DFT results

HCOO_ads on rhodium (211) was studied in r2SCAN+rVV10//rev-vdW-DF2 (remark: the same calculation in rev-vdW-DF2 missed its lab check; the slab's lower magnetic state isn't used), where its formation energy relative to H2O(g), CH4(g) and H2(g) equals 0.77 eV.
A neutral W vacancy in W2C in P-31m (rich limits set by the pure elements or spontaneous vacancies, ignoring other compounds) was studied in r2SCAN (remark: not checked against measurements), where its formation energy under W-rich conditions equals 1.42 eV and its formation energy under C-rich conditions equals 1.38 eV.
AlH2 adsorbed on Ir(111) was studied in optB88-vdW//rev-vdW-DF2 (remark: the same calculation in rev-vdW-DF2 missed its lab check; a bond is so stretched that an adsorbate may be little more than its pieces), where its reaction energy for formation from Al(s) and H2(g) equals -2.36 eV.
Within HSE06 (relaxed in HSE06), amorphous indium zinc oxide (1:5 In:Zn) with one O replaced by Cl (O site with original O–Zn bond lengths of 1.96, 1.99, 2.01 and 2.09 Å, EF at the CBM, referenced to ½Cl2 and ½O2) (remark: a learned potential made the glass; not checked against measurements; one site in one model) is found to have an energy of formation for charge state +1 of 1.55 eV.
Within RPBE//rev-vdW-DF2, CHC(C)OH_ads on copper (111) (remark: the same calculation in rev-vdW-DF2 missed its lab check) is found to have a formation energy relative to CH4(g), H2O(g) and H2(g) of 7.27 eV.
SiBrCl adsorbed on the Si-terminated C54 TiSi2(111) surface was studied in rev-vdW-DF2 (remark: this method missed its lab check; some starts fell apart, so it may be short-lived), where its ΔE_form (ref. HCl(g), SiH4(g), HBr(g), H2(g)) equals -2.21 eV.
N on O's site in amorphous In-Ga-Zn oxide (In:Ga:Zn = 3:1:1) (mean over sites, Fermi level at the conduction band minimum, against ½N2 and ½O2) was studied in HISS (remark: a learned potential made the glass; not checked against measurements, and a related check on crystals missed; a single hole may be bound too weakly), where its energy of formation for charge state 0 equals 4.73 eV.
Within RPBE//rev-vdW-DF2, Rh(CH2CHCH2)2 adsorbed on Si-terminated MnP-type RhSi(011) (axes b < a < c) (remark: the same calculation in rev-vdW-DF2 missed its lab check) is found to have an energy of formation from Rh(s), CH4(g) and H2(g) of 6.64 eV.
Within rev-vdW-DF2, CH3C(C)O adsorbed on Ru(0001) (remark: this method missed its lab check) is found to have a formation energy relative to CH4(g), H2O(g) and H2(g) of 2.58 eV.
CH3CH2CH2 adsorbed on Si-terminated TaSi2(10-12) was studied in r2SCAN+rVV10//rev-vdW-DF2 (remark: the same calculation in rev-vdW-DF2 missed its lab check), where its ΔE_form (ref. CH4(g) and H2(g)) equals 1.25 eV.
SiH2 adsorbed on Ni-terminated δ-Ni2Si(100) (axes b < a < c) was studied in r2SCAN+rVV10//rev-vdW-DF2 (remark: the same calculation in rev-vdW-DF2 missed its lab check), where its ΔE_form (ref. SiH4(g) and H2(g)) equals -1.43 eV.
Within r2SCAN+rVV10//rev-vdW-DF2, HCOO adsorbed on Ni(111) (remark: the same calculation in rev-vdW-DF2 missed its lab check) is found to have a formation energy relative to H2O(g), CH4(g) and H2(g) of 1.02 eV.